DFT results

Calculations on CoPt2Ni [Cm, #8] (uniaxial strain ε = -1% along [100]) with PBEsol yield an atomic volume of 12.9 A^3/atom.